Calculated properties

Calculations on the Ga₂AsSb(001)–TiN interface with r2SCAN yield an areal energy density of the interface of 1.25 J m⁻².
Calculations on WSc₂O₆ in P321 with r2SCAN yield a computed E_g of 3.49 eV.